Simulation summary

crystal & symmetry & functional & result \\
\hline
Sc4Co3Pt & Pmmm & r2SCAN & average Bader charge of Sc 1.49 e; average Bader charge of Co -1.34 e; average Bader charge of Pt -1.94 e \\
MgSr$_2$RaSi$_2$O$_8$ & P$\bar{3}$m1, trigonal & r2SCAN & conduction-band effective mass parallel to the ab plane 0.37 mₑ; m$_e$* along c 0.45 mₑ \\
ordered Hf$_2$In$_{0.5}$Al$_{0.5}$ & C2/m, monoclinic & r2SCAN & interband part of Im ε(ω) at a photon energy of 0.5 eV 46; interband part of Im ε(ω) at a photon energy of 0.75 eV 38; interband part of Im ε(ω) at a photon energy of 1 eV 33; interband part of Im ε(ω) at a photon energy of 1.25 eV 29; interband part of Im ε(ω) at a photon energy of 1.5 eV 26; interband part of Im ε(ω) at a photon energy of 2 eV 21 \\
dhcp Co & P6$_3$/mmc, hexagonal & r2SCAN & σ$_{abs}$/V for a small spherical nanoparticle in water at λ = 400–700 nm 11 μm²/μm³; σ$_{abs}$/V for a small spherical nanoparticle in water at λ = 700–1350 nm 3.9 μm²/μm³ \\
Ta$_{10}$NiBa$_4$O$_{30}$ & C2, monoclinic & r2SCAN+U & m$_e$* along c 0.46 mₑ; electron effective mass perpendicular to the bc plane 0.55 mₑ \\
CsNaN$_2$O$_6$ & C2/c, monoclinic & r2SCAN shifted to the HSE06 gap & refractive index (589 nm, 18° from c) 1.45; b-axis refractive index at 589 nm 1.60; principal refractive index at 589 nm (43° from a) 1.66 \\
In$_2$Pb$_3$Cl$_8$ & C2/m, monoclinic & r2SCAN shifted to the HSE06 gap with spin–orbit coupling & n$_∞$ 2.07; optical permittivity ε$_{opt}$ 4.29; optical constant n at 589 nm 2.22; static electronic birefringence 0.016; birefringence value (Δn) at λ = 589 nm 0.050; threshold energy for direct absorption of 1 per micrometer 2.51 eV \\
Ba2AgUS5 & Cmc21 & r2SCAN+rVV10 & energy above the ground-state hull 23 meV per atom; atomisation energy per atom 5.00 eV per atom; ρ 5.50 g/cm^3; ΔH$_f$ (incl. SOC) -1.785 eV per atom \\
IrNa$_3$O$_4$ & Cmmm, orthorhombic & r2SCAN & average volume of sodium atoms by Bader partitioning 7.8 Å³; average volume of iridium atoms by Bader partitioning 12.3 Å³; average volume of oxygen atoms by Bader partitioning 14.2 Å³ \\
Zn$_2$Co$_3$Ta & Cmmm, orthorhombic & r2SCAN & enthalpy of formation -0.12 eV per atom \\
Li$_2$Cr$_2$O$_7$·2H$_2$O & C2/c, monoclinic & r2SCAN shifted to the HSE06 gap & threshold energy for direct absorption of 1 per micrometer 4.25 eV; calculated absorption edge offset above E$_g$ 0.14 eV; threshold energy for direct absorption of 10 per micrometer 4.39 eV; absorption coefficient at 589 nm from direct transitions 0.00 per μm; theoretical maximum power conversion efficiency of a 0.5 μm thick solar cell from direct absorption 0.0 % \\
Nb3GeC2 & P63/mmc & r2SCAN & Nb–C nearest-neighbor distance 2.19 angstrom; Nb–Ge nearest-neighbor distance 2.77 angstrom \\
Cs$_2$LiNdB$_2$O$_6$ & Pbcm, orthorhombic & r2SCAN & 44 component of the elastic stiffness tensor in Voigt notation 20.1 GPa; 55 component of the elastic stiffness tensor in Voigt notation 28.3 GPa; 66 component of the elastic stiffness tensor in Voigt notation 26.5 GPa \\
TlRbCsBr$_3$ & P2$_1$/m, monoclinic & r2SCAN+rVV10 & energy above the ground-state hull 45 meV per atom; atomisation energy per atom 3.02 eV per atom; ρ 4.48 g/cm^3; ΔH$_f$ (incl. SOC) -1.593 eV per atom \\
LaAlSi & I-4m2 & r2SCAN & enthalpy of formation -0.71 eV per atom \\
Rh$_2$CoTa & P4/mmm, tetragonal & r2SCAN & ρ 13.3 g/cm^3 \\
In$_3$AsSe$_6$ & P$\bar{1}$, triclinic & r2SCAN+rVV10 & electron density-of-states effective mass 0.52 mₑ; electron effective density of states (Nc) at 300 K 9.3e+18 per cm³; energy difference between the first and second conduction bands 0.01 eV; effective mass (holes) 0.71 mₑ; m$_{dh}$* 1.8 mₑ; N$_V$ (300 K) 6.1e+19 per cm³ \\
In$_2$Tl$_3$LiI$_6$ & C2/m, monoclinic & r2SCAN+rVV10 & volume 38.7 Å³/atom \\
Al$_6$Ru$_5$Fe & Immm, orthorhombic & r2SCAN & per-atom electron population of the occupied Fe(3d) states 6.6; Fe 3d-band center vs. E$_F$ (occupied states) -3.39 eV; per-atom electron population of the occupied Ru(4d) states 7.7; Ru 4d-band center vs. E$_F$ (occupied states) -2.31 eV; per-atom electron population of the occupied Al(3p) states 2.0; Al 3p-band center vs. E$_F$ (occupied states) -3.91 eV \\
Ga$_4$ZnLa$_5$ & P4/mmm, tetragonal & r2SCAN & La–Ga nearest-neighbor distance 3.23 angstrom; La–Zn nearest-neighbor distance 3.27 angstrom \\
Bi$_2$Ag$_3$Fr$_3$ & R$\bar{3}$m, rhombohedral & r2SCAN with spin–orbit coupling & r2SCAN+SOC band gap 1.12 eV \\
TaSr$_2$N$_3$ & C2/c, monoclinic & r2SCAN & calculated volume deformation potential of the minimum direct band gap 0.86 eV; bulk modulus (K) 74.7 GPa \\
C$_3$H$_6$N$_4$O$_5$ & P2$_1$/c, monoclinic & r2SCAN+rVV10 & valence-band separation E$_{v1}$ − E$_{v2}$ 0.00 eV \\
MgBa$_3$ & P4/mmm, tetragonal & r2SCAN & reflectivity (450 nm) 44 %; reflectivity (550 nm) 47 %; reflectivity (633 nm) 54 %; reflectivity (650 nm) 56 % \\